First-principles data

## GaAl5 in P-6m2
MS0 results
remark: doubtful: it includes the strain energy of another functional's geometry
ΔEf: 0.02 eV per atom

## Ta₂MoWSe₈ in Pm, no. 6
rev-vdW-DF2 results
ΔEf: -0.70 eV per atom

## Sc₂Si₃Ge₃ in C2/m, no. 12
r²SCAN results
bulk modulus K: 91 GPa

## W2MoGe3Si3 in Cm, neutral Ge vacancy (next to 2 Ge, 2 Mo, 3 Si and 3 W), 27-atom cell, from the pure elements
PET-OMAD-S (machine-learned potential) results
defect formation enthalpy ΔHf: 1.60 eV